Calculated properties

crystal; case; method; remark; result
wurtzite-type AlN containing 2.08 at.% substitutional arsenic on an anion basis; relaxed lattice, Al48N47As simulation cell, single ferroelectric domain; r2SCAN+rVV10; not checked against measurements; "elastic constant C11 395 GPa; elastic constant C12 138 GPa; elastic constant C13 105 GPa; elastic constant C33 372 GPa; elastic constant C44 118 GPa"
Al/Mo co-substituted Pca2₁ HfO2 (Al on 12.5% of cation sites, Mo on 6.25% of cation sites); zero stress, single Hf26Al4Mo2O64 SQS, single domain, axis 1 ∥ long axis, axis 3 ∥ P (fluorite reference); DFT-PBEsol; not checked against measurements; "elastic constant C11 246 GPa; elastic constant C22 333 GPa; elastic constant C33 355 GPa; elastic constant C23 109 GPa; elastic constant C13 66 GPa; elastic constant C12 91 GPa"
Y- and H-doped o-ZrO2 (Pca2₁), Y on 6.25% of cation sites and H on 3.12% of anion sites; zero stress, single Zr30Y2O62H2 SQS, single domain, axis 1 ∥ long axis, axis 3 ∥ P (fluorite reference); DFT-HSE06; not checked against measurements; "elastic constant C11 339 GPa; elastic constant C22 391 GPa; elastic constant C33 386 GPa; elastic constant C23 129 GPa; elastic constant C13 99 GPa; elastic constant C12 131 GPa"
wz-ZnO with a cation-site Co concentration of 16.7%; stress-free, Zn40Co8O48 SQS supercell, one configuration, monodomain; DFT-HSE06; "not checked against measurements; an electronic state is unsure"; "elastic constant C11 211 GPa; elastic constant C12 122 GPa; elastic constant C13 106 GPa; elastic constant C33 216 GPa; elastic constant C44 41 GPa"
polar orthorhombic (Pca21) ZrO2 with Sc on 12.5% of the cation sites and Mo on 6.25% of the cation sites; stress-free, one quasi-random Zr26Sc4Mo2O64 cell, single domain, axis 1 the long one and 3 along the polarization as counted from fluorite; DFT (LDA); not checked against measurements; "elastic constant C11 352 GPa; elastic constant C22 361 GPa; elastic constant C33 358 GPa; elastic constant C23 120 GPa; elastic constant C13 107 GPa; elastic constant C12 136 GPa"
polar orthorhombic (Pca21) Hf0.5Zr0.5O2 with La on 12.5% of the cation sites and F on 6.25% of the anion sites; stress-free, one quasi-random Hf14Zr14La4O60F4 cell, single domain, axis 1 the long one and 3 along the polarization as counted from fluorite; r2SCAN+rVV10; not checked against measurements; "elastic constant C11 317 GPa; elastic constant C22 353 GPa; elastic constant C33 362 GPa; elastic constant C23 136 GPa; elastic constant C13 113 GPa; elastic constant C12 131 GPa"
Na-B co-doped wurtzite ZnO with 8.33% Na and 8.33% B on the cation sites; stress-free, Zn40Na4B4O48 SQS supercell, one configuration, monodomain; DFT-PBEsol; not checked against measurements; "elastic constant C11 162 GPa; elastic constant C12 95 GPa; elastic constant C13 88 GPa; elastic constant C33 175 GPa; elastic constant C44 34 GPa"
Pca2_1 Hf0.5Zr0.5O2:Mg with 3.12% Mg on the cation sublattice and 1.56% compensating plus 1.56% uncompensated V_O on the O sublattice; zero stress, single Zr16Hf15MgO62 SQS, single domain, axis 1 ∥ long axis, axis 3 ∥ P (fluorite reference); DFT-r2SCAN; not checked against measurements; "elastic constant C11 334 GPa; elastic constant C22 386 GPa; elastic constant C33 383 GPa; elastic constant C23 124 GPa; elastic constant C13 98 GPa; elastic constant C12 128 GPa"
wurtzite BeO with Zn on 25% of the cation sites; stress-free, one quasi-random Be36Zn12O48 cell, single domain; r2SCAN+rVV10; not checked against measurements; "elastic constant C11 355 GPa; elastic constant C12 134 GPa; elastic constant C13 112 GPa; elastic constant C33 381 GPa; elastic constant C44 101 GPa"